Within r²SCAN+rVV10, the (001) surface of tetragonal Mg₂SnSiAs₄ (#82) (outermost layer a half-occupied layer of As, subsurface MgSi, from the bulk band edges) is found to have an ionization potential of 5.62 eV. Carbon on the nitrogen site (CN) in monoclinic ordered In₀.₂₅Ga₀.₇₅N (#8) (Wyckoff position 2a at (0.69, 0, 0.69), chemical potentials set by the host's decomposition phases) was studied in r²SCAN with HSE06 band edges (remark: further charges may be stable), where its formation energy with Fermi level at valence band top (charge 0) equals 3.40 eV and its formation energy with Fermi level at valence band top (charge -1) equals 4.00 eV. The (101̄4) surface of hexagonal NdZnSn (#194) (outermost layer Zn, subsurface Sn, Sn, Zn and 4 Nd) was studied in DFT (r2SCAN), where its tensile surface stress averaged over directions equals 1.0 N/m. Within DFT (r2SCAN), α-WSi₂ is found to have a formation energy of -0.31 eV/atom. In experiments on it, the formation enthalpy is -22.168 kcal/mol (298 K). Zr on Hf's site next to interstitial H in monoclinic HfO2 (P21/c) was studied in hybrid DFT (HSE06), where its binding energy (positive if they attract) (Zr_Hf(0) + H_i(+1) → Zr_Hf–H_i(+1)) equals 0.00 eV and its binding energy (positive if they attract) (Zr_Hf(0) + H_i(-1) → Zr_Hf–H_i(-1)) equals 0.07 eV. Within DFT (r2SCAN), a neutral missing zinc atom (VZn) in rhombohedral ordered Cd₀.₈Zn₀.₂S (#160) (in the zinc-rich limit) is found to have a change of net moment of 0.0 μB. Within r²SCAN with HSE06 band edges, lithium on the calcium site (LiCa) in rhombohedral Sr₆CaHf(BO₃)₆ (#148) (growth conditions giving the lowest defect formation energy) (remark: further charges may be stable) is found to have a formation energy with Fermi level in mid gap of 0.23 eV. Interstitial carbon (Cᵢ) in T2-MgAl₂C₂ (growth conditions giving the lowest defect formation energy) was studied in r²SCAN with HSE06 band edges, where its formation energy with Fermi level in mid gap equals 3.87 eV. Within DFT (r2SCAN), Mg on Cu's site in Cu2O (Pn-3m) (remark: the host may rearrange around Mg_Cu(-1)) is found to have a transition level above valence band (0/-1) of 0.83 eV. Vanadium on the yttrium site in monoclinic YBiSe₃ (#11) was studied in r²SCAN+rVV10 with HSE06 band edges, where its zero phonon line (electron capture at charge 0) equals 0.97 eV, its relaxation energy (electron capture at charge 0) equals 0.31 eV, its mean phonon energy (electron capture at charge 0) equals 20 meV, its lower bound on the Huang Rhys factor (electron capture at charge 0) equals 15.9, its classical barrier to nonradiative capture (electron capture at charge 0) equals 0.35 eV and its emission peak if radiative (electron capture at charge 0) equals 0.66 eV. A missing antimony atom (VSb) in trigonal SrMg₂Sb₂ (#164) (growth conditions giving the lowest defect formation energy) was studied in r²SCAN+rVV10 with HSE06 band edges (remark: further charges may be stable), where its formation energy with Fermi level at valence band top (charge +2) equals 0.77 eV, its formation energy with Fermi level at valence band top (charge +1) equals 0.85 eV and its formation energy with Fermi level at valence band top (charge 0) equals 2.32 eV. Within r²SCAN+rVV10 with HSE06 band edges, zirconium on the scandium site (ZrSc) in orthorhombic Sc₂Te₃ (#70) (16g position, fractional coordinates 0.12, 0.12, 0.04, growth environment where the defect forms most readily) is found to have a formation energy with Fermi level at valence band top (charge +1) of -0.22 eV and a formation energy with Fermi level at valence band top (charge 0) of 0.37 eV. Within r²SCAN with HSE06 band edges, fluorine on the oxygen site (FO) in orthorhombic ZnAlON (#26) is found to have a transition level above valence band (+1/0) of 3.40 eV and a transition level below conduction band (+1/0) of 0.05 eV. The (101̄1) surface of hexagonal Ru₅Pt (#189) (outermost layer Ru, subsurface Ru, Ru and Pt) was studied in DFT (r2SCAN), where its work function equals 4.39 eV. Within r²SCAN with HSE06 band edges, the hydrogen interstitial (Hᵢ) in pyrochlore Sc₂Si₂O₇ (#227) (growth conditions giving the lowest defect formation energy) is found to have a formation energy with Fermi level in mid gap of 1.74 eV. Within DFT (r2SCAN), a neutral Hf vacancy in Hf2InC MAX phase (P63/mmc) (Hf-rich) is found to have a unrelaxed formation energy of 5.62 eV.